Computed values

## gaseous V(NtBu)F3, name: (tert-butylimido)trifluorovanadium
ωB97M-V//ωB97X-D3(BJ) results
N 2p character of the orbital vacated on vertical ionization: 43 %
V 3d character of the orbital vacated on vertical ionization: 21 %
C 2p character of the orbital vacated on vertical ionization: 19 %
F 2p character of the orbital vacated on vertical ionization: 11 %
rms radius of the hole orbital for vertical ionization: 1.8 Å

## gaseous Zr(NHtBu)(OMe)3, name: (tert-butylamido)trimethoxozirconium
ωB97M-V//ωB97X-D3(BJ) results
N 2p character of the orbital vacated on vertical ionization: 73 %
C 2p character of the orbital vacated on vertical ionization: 9 %
Zr 4d character of the orbital vacated on vertical ionization: 7 %
O 2p character of the orbital vacated on vertical ionization: 5 %
rms radius of the hole orbital for vertical ionization: 1.6 Å

## gaseous P(NEtMe)2(OH), name: bis(ethylmethylamino)(hydroxy)phosphine
ωB97M-V//ωB97X-D3(BJ) results
N 2p character of the orbital vacated on vertical ionization: 72 %
H 1s character of the orbital vacated on vertical ionization: 12 %
C 2p character of the orbital vacated on vertical ionization: 6 %
rms radius of the hole orbital for vertical ionization: 2.1 Å

## gaseous Cu(Me-amd)2, name: bis(N,N'-dimethylacetamidinato)copper
ωB97M-V//ωB97X-D3(BJ) results
N 2p character of the orbital vacated on vertical ionization: 85 %
H 1s character of the orbital vacated on vertical ionization: 10 %
rms radius of the hole orbital for vertical ionization: 1.8 Å